We ran TASK on r2SCAN+rVV10 geometries on Ta-doped 2H-WS2 (P63/mmc) with 4.17% of W sites substituted (7.7×10²⁰ cm⁻³) (bulk layered material, ordered neutral dopants, lattice constants fixed at pristine r2SCAN+rVV10 values, SOC neglected) (remark: not checked against measurements) and found that its number of free holes per dopant is 1.
We ran TASK on r2SCAN+rVV10 geometries on As-doped 2H-WSe2 (P63/mmc) with 2.08% of Se sites substituted (6.7×10²⁰ cm⁻³) (bulk layered material, ordered neutral dopants, lattice constants fixed at pristine r2SCAN+rVV10 values, SOC neglected) (remark: not checked against measurements) and found that its number of free holes per dopant is 1.
We ran LAK on r2SCAN geometries on InAs (F-43m) with C on 1.56% of the As sites (2.8×10²⁰ cm⁻³) (periodic array of neutral dopants, at the undoped r2SCAN+rVV10 lattice, no spin-orbit coupling) (remark: not checked against measurements) and found that its number of free holes per dopant is 1.
We ran LAK on r2SCAN geometries on Tl-substituted SiGe (F-43m, 3.12% Tl occupancy on the Si site, 7.3×10²⁰ cm⁻³) (neutral dopants arranged periodically in an ordered alloy, fixed undoped r2SCAN cell, without spin-orbit interaction) (remark: not checked against measurements) and found that its number of free holes per dopant is 1.